CuMgPt2O6 (space group Cmmm, no. 65) by r2SCAN+U -> shear elastic modulus 61 GPa, E 167 GPa
rock-salt GeS (space group Fm-3m) by r2SCAN+D4 -> shear elastic modulus 55 GPa, E 130 GPa
ErSiS (space group P3m1) by r²SCAN -> shear elastic modulus 51 GPa, E 130 GPa
LiGaSb2 (space group Pca21, no. 29) by r2SCAN+rVV10 -> shear elastic modulus 21 GPa, E 53 GPa
LaMgAlS4 (space group Imma) by r²SCAN -> shear elastic modulus 28 GPa, E 75 GPa
InGaSe3 (space group P3m1, no. 156) by r2SCAN+rVV10 -> shear elastic modulus 20 GPa, E 51 GPa
ZrAu3 (space group Pmmn) by r2SCAN+rVV10 -> shear elastic modulus 52 GPa, E 142 GPa
rock salt chromium(III) nitride by r²SCAN -> shear elastic modulus 194 GPa, E 468 GPa; vs measured: Young's modulus = 400 GPa (B1-NaCl)
Mo3N2 (space group R-3m) by GGA-PBEsol -> shear elastic modulus 166 GPa, E 430 GPa
Sn2Ge (space group Pnna) by r²SCAN -> shear elastic modulus 27 GPa, E 68 GPa
BeB2O4 (space group P-1, no. 2) by r²SCAN -> shear elastic modulus 167 GPa, E 414 GPa
lithium tetraiodozincate (space group Fd-3m, no. 227) by r2SCAN+rVV10 -> shear elastic modulus 12 GPa, E 32 GPa
Ra3Bi4O12 (space group Cmmm, no. 65) by GGA-PBEsol -> shear elastic modulus 67 GPa, E 167 GPa
GdTiMoO6 (space group P21/m, no. 11) by r2SCAN+U -> shear elastic modulus 88 GPa, E 226 GPa
alpha-oxovanadium(IV) sulfate (space group P4/n, no. 85) by r2SCAN+U -> shear elastic modulus 48 GPa, E 112 GPa
PtSnS (space group Pca21, no. 29) by r2SCAN+rVV10 -> shear elastic modulus 69 GPa, E 177 GPa